Crystal  System  Functional  Remark  Result
bare θ-TaN(0001), ending in Ta  O atom (in CH2O; bonded to H and C, and to Ta of the surface) of reacted HCOOH (split into CH2O (on Ta) and O (on Ta)), coverage 1.12 per nm²  PBEsol ΔSCF on r2SCAN+rVV10 geometries  not checked against measurements; the surface is metastable, as it has a lower form; other products may be lower  O 1s BE shift (adsorbate-free surface WF added, ref. O bound to H and C in HCOOH gas) -2.83 eV
a-GaZnO (Ga:Zn = 1:5)  Zn atom (bonded to 5 O; 3.20 Å from the defect) at interstitial H (charge -1; as H on metal; nearest metals Zn at 1.6 Å, Zn at 1.8 Å, Zn at 3.0 Å, Zn at 3.0 Å and Zn at 3.2 Å)  LAK on r2SCAN geometries  such values missed their lab check; a learned potential made the glass; usually not the lowest form at this charge  nuclear quadrupole coupling constant C_Q of ⁶⁷Zn -10.2 MHz